DFT results

Calculations on CaY2ZrO6 [R3] with mBJ yield a calculated Eg (direct) of 5.828 eV.
Calculations on Bi2LaGaO6 [R3] with HSE06 yield a calculated Eg (direct) of 4.218 eV and a median optical transition energy of 8.033 eV.
Calculations on ordered CdTe0.375Se0.625 [Cm] with LDA yield a calculated Eg (direct) of 0.369 eV.
Calculations on SrTiN2O8 [C2/c] with HSE06 yield a calculated Eg (direct) of 3.764 eV.